Relaxed structures from a DFT study of the reaction AlMe2(OiPr) → AlMe(OiPr)* + Me* (dissociative adsorption) on bare Pt(111)

They can include metastable forms and reference structures, such as a clean host or a free molecule. Learned potentials proposed many of the starting structures, and made any amorphous part.

A slab (AlC5H13OPt64), relaxed in r2SCAN+rVV10 with the first 32 atoms held:
84
Lattice="11.1024 0 0 -5.5512 9.615 0 0 0 27.5" pbc="T T F"
Pt 0 1.603 6
Pt 2.776 1.603 6
Pt 5.551 1.603 6
Pt 8.327 1.603 6
Pt -1.388 4.006 6
Pt 1.388 4.006 6
Pt 4.163 4.006 6
Pt 6.939 4.006 6
Pt -2.776 6.41 6
Pt 0 6.41 6
Pt 2.776 6.41 6
Pt 5.551 6.41 6
Pt -4.163 8.814 6
Pt -1.388 8.814 6
Pt 1.388 8.814 6
Pt 4.163 8.814 6
Pt 1.388 0.801 8.266
Pt 4.163 0.801 8.266
Pt 6.939 0.801 8.266
Pt 9.715 0.801 8.266
Pt 0 3.205 8.266
Pt 2.776 3.205 8.266
Pt 5.551 3.205 8.266
Pt 8.327 3.205 8.266
Pt -1.388 5.609 8.266
Pt 1.388 5.609 8.266
Pt 4.163 5.609 8.266
Pt 6.939 5.609 8.266
Pt -2.776 8.012 8.266
Pt 0 8.012 8.266
Pt 2.776 8.012 8.266
Pt 5.551 8.012 8.266
Pt 0 0.012 10.503
Pt 2.78 0.02 10.501
Pt 5.55 0.018 10.485
Pt 8.321 0.019 10.501
Pt -1.392 2.418 10.503
Pt 1.392 2.419 10.505
Pt -0.001 4.82 10.489
Pt 2.813 4.809 10.545
Pt 8.288 4.809 10.544
Pt -1.394 7.217 10.494
Pt 1.391 7.217 10.493
Pt 4.171 7.216 10.5
Pt 6.931 7.217 10.5
Pt 4.167 2.443 10.566
Pt 6.935 2.443 10.565
Pt 5.553 4.788 10.643
Pt 5.553 1.547 12.788
Pt -0.001 1.628 12.789
Pt 2.755 1.615 12.795
Pt 8.346 1.614 12.792
Pt -1.365 4.037 12.767
Pt 1.357 4.039 12.768
Pt -0.004 6.44 12.791
Pt -2.761 6.474 12.772
Pt 2.753 6.48 12.769
Pt 5.551 6.483 12.794
Pt -1.389 8.833 12.782
Pt 1.385 8.833 12.781
Pt -4.165 8.851 12.787
Pt 4.164 8.852 12.787
Pt 4.093 4.087 13.071
Pt 7.001 4.076 13.084
Al 5.513 2.902 14.732
C 3.685 4.396 15.122
C 7.454 4.362 15.123
H -3.01 5.248 15.132
H 3.206 5.377 15.146
H 7.11 0.239 15.426
H -0.945 9.458 15.413
H 8.009 3.518 15.532
H 2.997 3.642 15.503
H 4.525 4.496 15.83
H 6.615 4.613 15.787
O 5.501 2.273 16.296
C 4.573 0.048 16.491
C 7.062 0.432 16.506
H 3.602 0.487 16.725
H 7.858 1.132 16.767
C 5.7 0.991 16.878
H -0.887 8.711 17.018
H 1.699 9.103 17.023
H 5.667 1.151 17.964

A slab (AlC5H13OPt64), relaxed in r2SCAN+rVV10 with the first 32 atoms held:
84
Lattice="11.1024 0 0 -5.5512 9.615 0 0 0 27.5" pbc="T T F"
Pt 0 1.603 6
Pt 2.776 1.603 6
Pt 5.551 1.603 6
Pt 8.327 1.603 6
Pt -1.388 4.006 6
Pt 1.388 4.006 6
Pt 4.163 4.006 6
Pt 6.939 4.006 6
Pt -2.776 6.41 6
Pt 0 6.41 6
Pt 2.776 6.41 6
Pt 5.551 6.41 6
Pt -4.163 8.814 6
Pt -1.388 8.814 6
Pt 1.388 8.814 6
Pt 4.163 8.814 6
Pt 1.388 0.801 8.266
Pt 4.163 0.801 8.266
Pt 6.939 0.801 8.266
Pt 9.715 0.801 8.266
Pt 0 3.205 8.266
Pt 2.776 3.205 8.266
Pt 5.551 3.205 8.266
Pt 8.327 3.205 8.266
Pt -1.388 5.609 8.266
Pt 1.388 5.609 8.266
Pt 4.163 5.609 8.266
Pt 6.939 5.609 8.266
Pt -2.776 8.012 8.266
Pt 0 8.012 8.266
Pt 2.776 8.012 8.266
Pt 5.551 8.012 8.266
Pt 5.545 0 10.493
Pt 1.378 2.399 10.503
Pt 4.155 2.409 10.5
Pt 6.92 2.436 10.543
Pt 9.701 2.401 10.504
Pt -0.019 4.803 10.502
Pt 2.775 4.799 10.5
Pt -1.402 7.203 10.484
Pt 1.386 7.205 10.494
Pt 4.182 7.179 10.543
Pt -2.789 9.602 10.501
Pt 2.766 9.609 10.489
Pt 5.542 9.606 10.504
Pt 5.569 4.819 10.64
Pt 8.292 4.792 10.566
Pt 6.907 7.19 10.566
Pt -0.02 1.592 12.79
Pt 2.745 1.588 12.788
Pt 5.505 1.552 12.769
Pt 8.315 1.564 12.767
Pt -1.385 3.985 12.794
Pt 1.358 3.99 12.789
Pt 4.103 3.973 12.794
Pt -2.728 6.442 12.788
Pt -0.016 6.403 12.782
Pt 2.714 6.395 12.771
Pt -4.181 8.829 12.793
Pt -1.403 8.805 12.782
Pt 1.363 8.799 12.792
Pt 4.126 8.821 12.765
Pt 6.907 3.908 13.067
Pt 5.461 6.432 13.08
Al 7.217 5.734 14.73
H 6.301 2.467 15.141
C 6.86 3.404 15.12
C 4.999 6.673 15.123
H 3.916 6.813 15.134
H -0.764 6.355 15.383
H -2.256 8.403 15.414
H 7.863 3.236 15.513
H 5.474 7.557 15.548
H 6.308 4.057 15.815
H 5.174 5.806 15.776
O -3.328 6.041 16.291
C -0.921 6.231 16.463
C -2.4 8.27 16.494
H -0.865 5.166 16.696
H -3.386 8.654 16.76
C -2.271 6.802 16.862
H -0.111 6.747 16.982
H -1.645 8.867 17.01
H -2.388 6.699 17.95

A slab (AlC5H13OPt64), relaxed in r2SCAN+rVV10 with the first 32 atoms held:
84
Lattice="11.1024 0 0 -5.5512 9.615 0 0 0 27.5" pbc="T T F"
Pt 0 1.603 6
Pt 2.776 1.603 6
Pt 5.551 1.603 6
Pt 8.327 1.603 6
Pt -1.388 4.006 6
Pt 1.388 4.006 6
Pt 4.163 4.006 6
Pt 6.939 4.006 6
Pt -2.776 6.41 6
Pt 0 6.41 6
Pt 2.776 6.41 6
Pt 5.551 6.41 6
Pt -4.163 8.814 6
Pt -1.388 8.814 6
Pt 1.388 8.814 6
Pt 4.163 8.814 6
Pt 1.388 0.801 8.266
Pt 4.163 0.801 8.266
Pt 6.939 0.801 8.266
Pt 9.715 0.801 8.266
Pt 0 3.205 8.266
Pt 2.776 3.205 8.266
Pt 5.551 3.205 8.266
Pt 8.327 3.205 8.266
Pt -1.388 5.609 8.266
Pt 1.388 5.609 8.266
Pt 4.163 5.609 8.266
Pt 6.939 5.609 8.266
Pt -2.776 8.012 8.266
Pt 0 8.012 8.266
Pt 2.776 8.012 8.266
Pt 5.551 8.012 8.266
Pt 8.347 0 10.498
Pt -1.379 2.425 10.523
Pt 1.404 2.403 10.504
Pt 4.184 2.407 10.504
Pt 6.959 2.418 10.502
Pt 0 4.797 10.542
Pt 2.793 4.812 10.5
Pt 5.574 4.812 10.507
Pt -1.39 7.197 10.549
Pt 1.402 7.208 10.497
Pt 4.192 7.207 10.505
Pt -5.537 9.607 10.492
Pt -2.762 9.612 10.501
Pt 0.02 9.612 10.496
Pt -2.75 4.838 10.601
Pt -4.125 7.192 10.554
Pt 0.053 1.573 12.772
Pt 2.825 1.601 12.789
Pt 5.588 1.599 12.789
Pt 8.345 1.573 12.774
Pt 1.468 4.008 12.786
Pt 4.198 4.009 12.793
Pt 6.936 3.973 12.812
Pt 0.074 6.438 12.783
Pt 2.819 6.418 12.795
Pt 5.564 6.414 12.804
Pt -4.151 8.83 12.776
Pt -1.328 8.843 12.762
Pt 1.433 8.814 12.795
Pt 4.194 8.81 12.795
Pt -1.279 3.973 12.878
Pt -2.735 6.468 13.068
Al 7.873 4.68 14.9
O -1.605 3.997 15.047
C -2.556 7.071 15.072
H -2.02 8.025 15.063
H -0.07 1.73 15.168
H 1.13 3.96 15.201
H -3.532 7.238 15.53
H -1.936 6.401 15.683
H 9.495 1.537 16.033
C -0.632 2.026 16.069
C -0.772 3.532 16.12
C 0.559 4.251 16.098
H 0.429 5.334 16.075
H 5.877 5.246 16.366
C 6.795 4.672 16.521
H 6.499 3.649 16.766
H -0.079 1.663 16.938
H -1.315 3.808 17.035
H 1.155 3.981 16.972
H 7.319 5.092 17.384

A slab (AlC5H13OPt64), relaxed in r2SCAN+rVV10 with the first 32 atoms held:
84
Lattice="11.1024 0 0 -5.5512 9.615 0 0 0 27.5" pbc="T T F"
Pt 0 1.602 6
Pt 2.776 1.602 6
Pt 5.551 1.602 6
Pt 8.327 1.602 6
Pt -1.388 4.006 6
Pt 1.388 4.006 6
Pt 4.163 4.006 6
Pt 6.939 4.006 6
Pt -2.776 6.41 6
Pt 0 6.41 6
Pt 2.776 6.41 6
Pt 5.551 6.41 6
Pt -4.163 8.814 6
Pt -1.388 8.814 6
Pt 1.388 8.814 6
Pt 4.163 8.814 6
Pt 1.388 0.801 8.266
Pt 4.163 0.801 8.266
Pt 6.939 0.801 8.266
Pt 9.715 0.801 8.266
Pt 0 3.205 8.266
Pt 2.776 3.205 8.266
Pt 5.551 3.205 8.266
Pt 8.327 3.205 8.266
Pt -1.388 5.609 8.266
Pt 1.388 5.609 8.266
Pt 4.163 5.609 8.266
Pt 6.939 5.609 8.266
Pt -2.776 8.012 8.266
Pt 0 8.012 8.266
Pt 2.776 8.012 8.266
Pt 5.551 8.012 8.266
Pt 0.007 0.009 10.497
Pt 2.78 0.009 10.503
Pt 5.555 0.012 10.499
Pt 8.33 0.008 10.496
Pt -1.386 2.412 10.499
Pt 1.395 2.414 10.505
Pt 4.173 2.426 10.506
Pt 6.938 2.426 10.497
Pt -2.777 4.823 10.531
Pt 0.006 4.822 10.506
Pt 2.785 4.819 10.508
Pt -1.412 7.215 10.532
Pt 1.399 7.227 10.49
Pt 4.195 7.209 10.541
Pt 5.557 4.848 10.579
Pt 6.929 7.203 10.59
Pt 0.014 1.633 12.789
Pt 2.789 1.636 12.795
Pt 5.563 1.625 12.792
Pt 8.331 1.627 12.781
Pt -1.353 4.01 12.776
Pt 1.404 4.026 12.795
Pt 4.157 4.014 12.809
Pt 6.952 3.982 12.82
Pt 0.044 6.442 12.777
Pt 2.756 6.438 12.778
Pt 1.396 8.845 12.795
Pt -4.147 8.878 12.779
Pt -1.361 8.877 12.794
Pt 4.157 8.869 12.758
Pt -2.699 6.473 12.858
Pt 5.506 6.459 13.07
Al 6.848 5.189 14.9
O -2.869 6.301 15.012
C 5.107 6.905 15.084
H 4.515 7.824 15.076
H -0.981 7.012 15.295
H -0.927 4.521 15.407
H 4.509 6.128 15.562
H 6.001 7.15 15.676
C -1.729 6.467 15.885
C -1.171 5.12 16.293
H 5.305 3.798 16.358
C 6.318 4.191 16.487
H 6.978 3.332 16.63
H -2.567 8.275 16.701
H -1.888 4.569 16.906
H -0.253 5.252 16.87
C -2.167 7.324 17.055
H 6.338 4.796 17.398
H -2.934 6.81 17.64
H -1.318 7.528 17.71

A slab (AlC5H13OPt64), relaxed in r2SCAN+rVV10 with the first 32 atoms held:
84
Lattice="11.1024 0 0 -5.5512 9.615 0 0 0 27.5" pbc="T T F"
Pt 0 1.603 6
Pt 2.776 1.603 6
Pt 5.551 1.603 6
Pt 8.327 1.603 6
Pt -1.388 4.006 6
Pt 1.388 4.006 6
Pt 4.163 4.006 6
Pt 6.939 4.006 6
Pt -2.776 6.41 6
Pt 0 6.41 6
Pt 2.776 6.41 6
Pt 5.551 6.41 6
Pt -4.163 8.814 6
Pt -1.388 8.814 6
Pt 1.388 8.814 6
Pt 4.163 8.814 6
Pt 1.388 0.801 8.266
Pt 4.163 0.801 8.266
Pt 6.939 0.801 8.266
Pt 9.715 0.801 8.266
Pt 0 3.205 8.266
Pt 2.776 3.205 8.266
Pt 5.551 3.205 8.266
Pt 8.327 3.205 8.266
Pt -1.388 5.609 8.266
Pt 1.388 5.609 8.266
Pt 4.163 5.609 8.266
Pt 6.939 5.609 8.266
Pt -2.776 8.012 8.266
Pt 0 8.012 8.266
Pt 2.776 8.012 8.266
Pt 5.551 8.012 8.266
Pt 2.763 0.007 10.524
Pt 5.539 0.007 10.512
Pt 1.39 2.394 10.532
Pt 4.158 2.41 10.54
Pt 6.917 2.407 10.511
Pt 9.695 2.404 10.499
Pt -0.013 4.804 10.498
Pt 2.775 4.8 10.523
Pt 8.304 4.801 10.508
Pt -1.407 7.208 10.496
Pt 1.382 7.208 10.505
Pt 4.168 7.194 10.543
Pt 6.91 7.19 10.528
Pt 2.763 9.61 10.505
Pt 5.535 9.609 10.508
Pt 5.532 4.82 10.553
Pt -0.072 1.6 12.782
Pt 2.686 1.586 12.837
Pt 8.296 1.599 12.796
Pt -1.426 4.005 12.792
Pt 1.337 4.035 12.783
Pt 6.912 4.001 12.795
Pt -2.798 6.403 12.788
Pt -0.03 6.405 12.789
Pt 2.74 6.407 12.797
Pt -4.2 8.785 12.77
Pt -1.396 8.782 12.776
Pt 1.358 8.806 12.795
Pt 4.115 8.806 12.788
Pt 5.556 1.572 12.851
Pt 4.128 4.022 12.877
Pt 5.522 6.413 13.002
Al 4.48 2.548 14.835
O 2.94 1.67 14.992
C 5.551 6.512 15.055
H -3.456 9.44 15.238
H 0.324 1.561 15.301
H 4.704 5.938 15.431
H 6.494 6.085 15.397
H 5.468 7.558 15.353
C 2.242 0.737 15.838
C 0.897 1.321 16.207
H 6.277 3.649 16.256
C 5.399 3.042 16.481
H -1.487 9.605 16.72
H 0.317 0.605 16.792
H 1.019 2.238 16.787
C 3.106 0.407 17.038
H 5.734 2.145 17.008
H 4.75 3.608 17.154
H 3.288 1.297 17.644
H -2.95 9.28 17.659

A slab (AlC5H13OPt64), relaxed in r2SCAN+rVV10 with the first 32 atoms held:
84
Lattice="11.1024 0 0 -5.5512 9.615 0 0 0 27.5" pbc="T T F"
Pt 0 1.603 6
Pt 2.776 1.603 6
Pt 5.551 1.603 6
Pt 8.327 1.603 6
Pt -1.388 4.006 6
Pt 1.388 4.006 6
Pt 4.163 4.006 6
Pt 6.939 4.006 6
Pt -2.776 6.41 6
Pt 0 6.41 6
Pt 2.776 6.41 6
Pt 5.551 6.41 6
Pt -4.163 8.814 6
Pt -1.388 8.814 6
Pt 1.388 8.814 6
Pt 4.163 8.814 6
Pt 1.388 0.801 8.266
Pt 4.163 0.801 8.266
Pt 6.939 0.801 8.266
Pt 9.715 0.801 8.266
Pt 0 3.205 8.266
Pt 2.776 3.205 8.266
Pt 5.551 3.205 8.266
Pt 8.327 3.205 8.266
Pt -1.388 5.609 8.266
Pt 1.388 5.609 8.266
Pt 4.163 5.609 8.266
Pt 6.939 5.609 8.266
Pt -2.776 8.012 8.266
Pt 0 8.012 8.266
Pt 2.776 8.012 8.266
Pt 5.551 8.012 8.266
Pt 0.013 0.007 10.506
Pt 2.784 0.003 10.498
Pt 5.564 0.008 10.507
Pt 8.343 0.004 10.496
Pt -1.377 2.421 10.508
Pt 1.4 2.406 10.5
Pt 4.18 2.416 10.505
Pt 6.951 2.42 10.509
Pt -2.761 4.818 10.536
Pt 0.004 4.818 10.535
Pt 2.79 4.815 10.507
Pt 5.569 4.838 10.548
Pt -1.388 7.212 10.533
Pt 1.381 7.205 10.535
Pt 4.195 7.213 10.527
Pt 6.941 7.206 10.54
Pt 0.026 1.617 12.787
Pt 2.802 1.613 12.789
Pt 5.58 1.621 12.796
Pt 8.36 1.617 12.793
Pt 1.435 3.998 12.778
Pt 4.197 4.007 12.79
Pt 6.957 4.005 12.809
Pt 0.086 6.449 12.844
Pt 2.838 6.426 12.779
Pt -4.129 8.824 12.781
Pt 4.191 8.841 12.785
Pt -1.364 8.852 12.779
Pt 1.433 8.861 12.792
Pt -1.363 3.985 12.86
Pt -2.773 6.43 12.86
Pt 5.577 6.431 12.997
Al -1.715 5.401 14.841
O -0.205 6.322 14.988
C 5.505 6.492 15.05
H 4.674 7.134 15.343
H 0.889 8.004 15.345
H 5.355 5.474 15.413
H 2.381 6.025 15.358
H 6.448 6.899 15.413
C 0.595 7.099 15.897
H 7.665 4.173 16.244
C 1.83 6.306 16.264
C -2.59 4.82 16.483
H 1.554 5.391 16.794
H -1.137 8.043 16.769
H 2.492 6.898 16.899
H -1.892 4.25 17.102
H -2.957 5.664 17.072
C -0.25 7.492 17.091
H -0.563 6.61 17.653
H 0.329 8.135 17.756

A slab (AlC5H13OPt64), relaxed in r2SCAN+rVV10 with the first 32 atoms held:
84
Lattice="11.1024 0 0 -5.5512 9.615 0 0 0 27.5" pbc="T T F"
Pt 0 1.603 6
Pt 2.776 1.603 6
Pt 5.551 1.603 6
Pt 8.327 1.603 6
Pt -1.388 4.006 6
Pt 1.388 4.006 6
Pt 4.163 4.006 6
Pt 6.939 4.006 6
Pt -2.776 6.41 6
Pt 0 6.41 6
Pt 2.776 6.41 6
Pt 5.551 6.41 6
Pt -4.163 8.814 6
Pt -1.388 8.814 6
Pt 1.388 8.814 6
Pt 4.163 8.814 6
Pt 1.388 0.801 8.266
Pt 4.163 0.801 8.266
Pt 6.939 0.801 8.266
Pt 9.715 0.801 8.266
Pt 0 3.205 8.266
Pt 2.776 3.205 8.266
Pt 5.551 3.205 8.266
Pt 8.327 3.205 8.266
Pt -1.388 5.609 8.266
Pt 1.388 5.609 8.266
Pt 4.163 5.609 8.266
Pt 6.939 5.609 8.266
Pt -2.776 8.012 8.266
Pt 0 8.012 8.266
Pt 2.776 8.012 8.266
Pt 5.551 8.012 8.266
Pt 0.012 0.004 10.501
Pt 2.787 0.004 10.503
Pt 5.567 0.012 10.509
Pt 8.342 0.014 10.505
Pt -1.384 2.413 10.534
Pt 1.403 2.412 10.508
Pt 4.183 2.418 10.508
Pt 6.953 2.421 10.53
Pt -2.768 4.81 10.537
Pt -0.009 4.804 10.539
Pt 2.792 4.818 10.5
Pt 5.571 4.832 10.539
Pt -1.38 7.219 10.504
Pt 1.41 7.221 10.496
Pt 4.193 7.209 10.538
Pt 6.931 7.208 10.536
Pt 0.052 1.6 12.779
Pt 2.816 1.617 12.793
Pt 5.571 1.611 12.807
Pt -1.3 4.048 12.849
Pt 1.46 4.024 12.788
Pt 4.2 4.024 12.789
Pt 2.805 6.435 12.791
Pt -2.745 6.457 12.776
Pt 0.048 6.46 12.787
Pt -4.126 8.837 12.785
Pt -1.353 8.84 12.794
Pt 1.423 8.832 12.795
Pt 4.186 8.838 12.782
Pt 8.353 1.588 12.856
Pt 6.94 4.026 12.857
Pt 5.581 6.429 12.994
Al 7.998 2.999 14.839
O -1.583 3.907 14.999
C 5.569 6.494 15.048
H 1.032 4.037 15.333
H -0.758 5.75 15.306
H 5.466 5.474 15.421
H 6.509 6.939 15.377
H 4.725 7.107 15.365
C -0.9 4.822 15.879
H 6.251 1.77 16.2
C 0.449 4.241 16.241
C 7.087 2.423 16.462
H 0.329 3.304 16.79
H -2.743 5.509 16.769
H 1.015 4.945 16.853
H 6.694 3.272 17.027
H 7.767 1.866 17.113
C -1.777 5.105 17.081
H -1.945 4.198 17.665
H -1.293 5.842 17.724

A slab (AlC5H13OPt64), relaxed in r2SCAN+rVV10 with the first 32 atoms held:
84
Lattice="11.1024 0 0 -5.5512 9.615 0 0 0 27.5" pbc="T T F"
Pt 0 1.602 6
Pt 2.776 1.602 6
Pt 5.551 1.602 6
Pt 8.327 1.602 6
Pt -1.388 4.006 6
Pt 1.388 4.006 6
Pt 4.163 4.006 6
Pt 6.939 4.006 6
Pt -2.776 6.41 6
Pt 0 6.41 6
Pt 2.776 6.41 6
Pt 5.551 6.41 6
Pt -4.163 8.814 6
Pt -1.388 8.814 6
Pt 1.388 8.814 6
Pt 4.163 8.814 6
Pt 1.388 0.801 8.266
Pt 4.163 0.801 8.266
Pt 6.939 0.801 8.266
Pt 9.715 0.801 8.266
Pt 0 3.205 8.266
Pt 2.776 3.205 8.266
Pt 5.551 3.205 8.266
Pt 8.327 3.205 8.266
Pt -1.388 5.609 8.266
Pt 1.388 5.609 8.266
Pt 4.163 5.609 8.266
Pt 6.939 5.609 8.266
Pt -2.776 8.012 8.266
Pt 0 8.012 8.266
Pt 2.776 8.012 8.266
Pt 5.551 8.012 8.266
Pt 5.554 0.005 10.496
Pt 8.325 0.001 10.49
Pt -1.392 2.411 10.509
Pt 1.39 2.406 10.502
Pt 4.172 2.416 10.501
Pt 6.938 2.44 10.545
Pt -0.013 4.809 10.511
Pt 2.786 4.807 10.5
Pt -1.399 7.202 10.508
Pt 1.387 7.206 10.503
Pt 4.183 7.19 10.527
Pt 6.921 7.198 10.545
Pt -2.776 9.609 10.5
Pt 5.551 9.614 10.499
Pt 5.587 4.824 10.614
Pt 8.308 4.8 10.585
Pt 0.014 1.589 12.786
Pt 2.782 1.606 12.783
Pt 5.549 1.583 12.773
Pt 8.343 1.571 12.77
Pt -1.318 3.959 12.839
Pt 1.41 4.005 12.783
Pt 4.158 4.01 12.783
Pt 0.012 6.415 12.799
Pt 2.768 6.411 12.784
Pt -2.775 6.491 12.821
Pt -4.159 8.835 12.785
Pt -1.375 8.83 12.788
Pt 1.388 8.813 12.79
Pt 4.154 8.82 12.768
Pt 5.522 6.453 13.022
Pt 6.926 3.976 13.078
Al -2.45 4.994 14.666
C 6.711 3.592 15.14
C 5.34 6.67 15.06
H 5.66 3.318 15.234
H 4.752 7.562 15.279
H 4.835 5.784 15.445
H 0.281 6.25 15.356
H 7.326 2.746 15.453
H 6.339 6.777 15.488
H -1.604 7.932 15.594
H 6.849 4.436 15.832
O -2.145 5.359 16.285
C 0.19 6.004 16.426
H 0.466 4.956 16.557
C -1.663 7.694 16.663
C -1.228 6.259 16.904
H 0.904 6.629 16.968
H -2.692 7.846 16.994
H -1.018 8.391 17.202
H -1.283 6.044 17.979
